r²SCAN+D3(BJ) predicts that HBr phase III (pressure: 0.5 GPa) (remark: without LO-TO splitting) has a highest zone-center phonon of 2279 cm-1.

r²SCAN gives VLa<sub>2</sub>CaO<sub>6</sub> (space group R-3, #148) a formation energy of -3.3 eV/atom.